1. GeTiSe3 (R-3), at 4.5 GPa: LDA magnetic moment per atom 0.00 μB per atom
2. In2PbC (P63/mmc): r²SCAN ρ 8.886 g cm⁻³, avg. NN distance rNN 2.621 Å, lattice parameter along the a axis 3.554 Å, lattice parameter c 15.34 Å, ⟨d⟩ from the Pb site to its 12 NNs 3.439 Å
3. hcp Nb (P63/mmc): mBEEF density of states within about 0.2 eV of the Fermi energy 1.326 states/eV per atom, Fermi-surface average of vF 5.146 10⁵ m/s
4. As₂SO₂ (C2), +3% isotropic strain within the (001) plane: LDA directional harmonic mean hole mass ⟨1/mh*⟩⁻¹ 1.121 m_0
5. cubic VPbO₃: mBEEF computed energy gap 0.00 eV
6. PbHf₆As₂ (P3): MACE-MPA-0 (machine-learned potential) (remark: without LO-TO splitting) top zone-centre optical mode 249 cm⁻¹
7. AlCuPd₂ (Fm3̄m): PBEsol density of states within about 0.2 eV of the Fermi energy 0.421 states/eV per atom, Fermi-surface average of vF 7.228 10⁵ m/s
8. Ir₂Nb₃Zr₃ (Pmm2): LDA (remark: doubtful: it includes the strain energy of another functional's geometry) E_f -0.42 eV atom⁻¹
9. Ba4BiTe2Br (I4/mmm): PET-OMAD-S+D3(BJ) (machine-learned potential) G_VRH 16.19 GPa, Hill-averaged Young's modulus 41.80 GPa, elastic stiffness coefficient c11 86.37 GPa, elastic stiffness coefficient c12 8.44 GPa, elastic stiffness coefficient c13 8.35 GPa, elastic stiffness coefficient c33 76.58 GPa
10. Cu₃Ni₄Co (Cmmm): r2SCAN+rVV10 density of states within about 0.2 eV of the Fermi energy 0.734 states/eV per atom, spin polarisation in the vicinity of the Fermi level -63.39 %, maximum site-projected spin moment 2.141 Bohr magnetons
11. InSb (indium antimonide), +0.8% isotropic strain within the (110) plane: HSE06 computed Eg (direct) 0.230 eV; vs experiment: unstrained InSb (ZnS type, F-43m): band gap 0.17 eV (298 K)
12. TaAlCa₂O₆ (Fm3̄m), lattice fixed to that of Sr₂AlTaO₆: HSE06 (remark: doubtful) directional harmonic mean hole mass ⟨1/mh*⟩⁻¹ 1.133 m_0
13. WRu8 (I4/mmm): HSE06 density of states within about 0.2 eV of the Fermi energy 0.895 states/eV per atom
14. SiSe2 (Ibam), +1.5% uniaxial strain along [100], other dimensions held: rev-vdW-DF2 (remark: doubtful: it relaxed to a cell whose proportions differ from the given one's by over 8%) electron band mass 0.60 m_0
15. KSbF₆ (potassium hexafluoroantimonate) (Fm3̄m): PBEsol average volume per atom 23.2 Å³ per atom
16. Nb₂WS₃Se₃ (P3m1): r2SCAN+rVV10 (remark: doubtful: it includes the strain energy of another functional's geometry) E_f -0.86 eV atom⁻¹